DFT results

Ta$_4$Cu$_3$ (space group P6/mmm) by r2SCAN+SOC → DOS near E$_F$ (about ±0.4 eV) 0.777 states/eV per atom
(100) Zr$_2$Rh$_2$In surface (space group P4/mbm), 11.2-Å-thick slab by r2SCAN+D3(BJ)-ATM+SOC → DOS near E$_F$ (about ±0.2 eV) 0.517 states/eV per atom